DFT results

r²SCAN predicts that ordered Mg<sub>0.4</sub>Cd<sub>0.2</sub>Zn<sub>0.4</sub>S (#119) (-1.5% equibiaxial strain in (001)) has a total energy per atom referenced to zero strain of 2.167 meV atom⁻¹ and a mean in-plane stress σ<sub>∥</sub> (positive = tensile) of -1.076 GPa.

MACE-MPA-0 (machine-learned potential) predicts that CsMg<sub>4</sub>Sb<sub>3</sub> (#123) has a ΔE<sub>f</sub> of -0.48 eV atom⁻¹.

r²SCAN gives ordered CdS<sub>0.5</sub>Se<sub>0.25</sub>Te<sub>0.25</sub> (#8) a K<sub>0</sub> of 51 GPa.

r²SCAN predicts that Ba<sub>4</sub>GeP (#123) has an average DOS within approximately ±0.2 eV of the Fermi level of 0.629 states/eV per atom.

MACE-MPA-0 (machine-learned potential) predicts that C<sub>2</sub>Ti<sub>3</sub>V (#166) has an elastic stiffness constant C<sub>44</sub> of 34.66 GPa, a VRH Poisson's ratio of 0.314, a polycrystalline longitudinal elastic wave velocity v<sub>l</sub> of 6.835 km s⁻¹, a S-wave velocity of the polycrystalline material of 3.557 km s⁻¹ and a θ<sub>D</sub> from the mean sound velocity of 509.3 K.

r²SCAN+rVV10 predicts that ordered Mo<sub>0.5</sub>W<sub>0.5</sub>O<sub>3</sub> (#85) (remark: doubtful) has a harmonic average of the effective mass of holes over crystal directions of 1.318 m0.

r²SCANh predicts that ordered In<sub>0.25</sub>Ga<sub>0.25</sub>Al<sub>0.5</sub>P<sub>0.5</sub>Sb<sub>0.5</sub> (#3) has a theoretical energy band gap of 1.11 eV.

LDA gives PtZn2 (P-3m1) an average DOS within approximately ±0.2 eV of the Fermi level of 0.393 states/eV per atom and a mean carrier speed at the Fermi energy of 8.155 10⁵ m/s.

SevenNet-l3i5 (machine-learned potential) predicts that Cd2MgS2Te (I-4m2) has a V/N of 28.2 A^3/atom.

PBEsol predicts that ScRhAu2 (I4/mmm) has an average DOS within approximately ±0.2 eV of the Fermi level of 0.373 states/eV per atom, a mean carrier speed at the Fermi energy of 3.639 10⁵ m/s, a G<sub>H</sub> of 71.47 GPa, a Young's modulus E in the Hill approximation of 188.5 GPa, an elastic stiffness constant C<sub>11</sub> of 240.6 GPa and an elastic stiffness constant C<sub>12</sub> of 156.9 GPa.

PET-MAD-S 1.6 (machine-learned potential) gives Al<sub>2</sub>LiY<sub>3</sub> (#123) a G<sub>H</sub> of 30.64 GPa, a Young's modulus E in the Hill approximation of 74.29 GPa, an elastic stiffness constant C<sub>11</sub> of 71.76 GPa, an elastic stiffness constant C<sub>12</sub> of 33.24 GPa, an elastic stiffness constant C<sub>13</sub> of 29.70 GPa and an elastic stiffness constant C<sub>33</sub> of 60.64 GPa.

SevenNet-l3i5 (machine-learned potential) gives Ge<sub>6</sub>PbSi<sub>2</sub>Sn<sub>7</sub> (#6) a V/N of 29.2 A^3/atom.